compound	space group	system	method	remark	formation enthalpy [eV]
AgPt<sub>9</sub>Ta<sub>2</sub>	P4/mmm	neutral Pt monovacancy (site 4 of 4), pure-element reservoirs, 24-atom supercell	DFT-PBEsol	-	1.83
H<sub>4</sub>O<sub>4</sub>P<sub>2</sub>Zn	Pmma	neutral H monovacancy (site 1 of 2), pure-element reservoirs, 44-atom supercell	optB88-vdW	doubtful: it includes the strain energy of another functional's geometry	1.62